We ran HSE06 on r²SCAN geometries on an O atom (bonded to 4 Zn at 1.85 to 2.03 Å) in amorphous In-Ga-Zn oxide (In:Ga:Zn = 2:1:3) (defect-free, quenched sample 5) (remark: such values missed their lab check; a learned potential made the glass; the sign means little, as η is near 1) and found that its ¹⁷O quadrupole coupling C_Q (eQV_zz/h) is 1.88 MHz.

We ran ωB97M-V//ωB97X-D3(BJ) on the reactant complex of the gas-phase reaction CoCp(CO) + Si(OOH)(OSiH3)3 → CoH(OOSi(OSiH3)3)Cp(CO) (triplet; second reactant: a molecular model of a hydroperoxide; surface modeled: silica) (remark: not checked against measurements) and found that its 298 K enthalpy referenced to the isolated reactants is -49.5 kJ/mol.

When an H atom (neighbours Ga at 1.75 Å (which has 4 O), Zn at 1.81 Å (4 O); nearest O at 2.45 and 2.62 Å) at interstitial H (charge -1; as H on metal; nearest metals Ga at 1.8 Å, Zn at 1.8 Å, Zn at 2.8 Å, In at 2.9 Å and Ga at 3.1 Å) in amorphous indium gallium zinc oxide with an atomic ratio of In:Ga:Zn = 1:3:2 is calculated with LAK on r²SCAN geometries (remark: such values missed their lab check, which had only other elements; a learned potential made the glass; usually not the lowest form at this charge), the C_Q(²H) is 0.035 MHz and the η (EFG) is 0.78.

When one B atom captured by the Nb monovacancy in NbSi₂ in P6₂22, No. 180 is calculated with PBEsol on rescaled r²SCAN geometries (remark: not checked against measurements), the log₁₀ c_v for 50% B trapping at 100 °C (c_v in vacancies per host atom) is -7.3, the log₁₀ c_v for 50% B trapping at 400 °C (c_v in vacancies per host atom) is -4.5 and the log₁₀ c_v for 50% B trapping at 800 °C (c_v in vacancies per host atom) is -3.2.

When Ru on the La site (RuLa) in rhombohedral LaAlO₃ in R3̄c, No. 167 is calculated with G0W0 from r²SCAN + r²SCAN relaxation energies (remark: less sure for a partly filled d or f shell; r2SCAN misplaces the host's 4f levels; the host's gap may be too narrow; not converged with the cell's size; not checked against measurements), the transition level ε(3+/+) measured from the VBM is 1.02 eV, the transition level ε(+/0) measured from the VBM is 2.04 eV and the transition level ε(0/-) measured from the VBM is 2.98 eV.

We ran r²SCAN+rVV10 on the clean Co(0001) surface (0.63 nm² supercell) and found that its E_vac − E_F is 5.07 eV.

We ran r²SCAN on HSE06 geometries on a substitutional Y dopant (YC) in cubic diamond (C) (charge 0, spin 1/2, about Cs symmetry, nucleus: C with 3 C at 1.46 to 1.50 Å and 1 Y at 1.94 Å, with the most spin, mean of 2 alike) and found that its N↑ − N↓ in the atom's Voronoi cell is 0.308 electrons.

When HfS2 (P-3m1) with Re on 4.17% of the Hf sites (6.2×10²⁰ cm⁻³) (bulk layered crystal, periodic array of neutral dopants, at the undoped r2SCAN+rVV10 lattice, no spin-orbit coupling) is calculated with r²SCAN on r²SCAN+rVV10 geometries (remark: not checked against measurements), the theoretical E_g (undoped host) is 1.388 eV.